| formula | space group | case | theory | result | experimental value |
|---|---|---|---|---|---|
| ordered HfTe0.5Se0.5 | No. 26 | - | vdW-DF-cx | calculated band-gap energy 0.0 eV | - |
| NiAs-type AlAs | - | - | DFT (PBEsol) | enthalpy of formation -0.3 eV atom⁻¹ | AlAs (F-43m): formation enthalpy -28 kcal/mol, or -0.607 eV/atom |
| Sc4Ir2CoNi | No. 166 | 1 + 1 superlattice | AM05 | near-Fermi-level density of states (DOS, window half-width ≈ 0.4 eV) 0.517 states/eV per atom | - |
| FePdNi2 | No. 123 | - | MACE-MPA-0 (machine-learned potential) | isotropic shear modulus μ (Hill approximation) 90.37 GPa; E_VRH 233.3 GPa; C11 253.5 GPa; C12 140.2 GPa; C13 149.8 GPa; C33 294.4 GPa | - |
| CsHTe | P21/m | - | r2SCAN+D3(BJ)-ATM | conduction-band effective mass 0.68 m_0 | - |
| Ti2Ta2GeSi | P4mm | - | SevenNet-l3i5 (machine-learned potential) | average volume per atom 16 A^3/atom | - |
| CrSCl | - | 2D slab | DFT-LDA | maximum local spin moment 2.750 μ_B | - |
| ordered YAgSi0.5Ge0.5 | No. 187 | 1 + 1 superlattice | PET-MAD-S 1.6 (machine-learned potential) | incompressibility 83 GPa | - |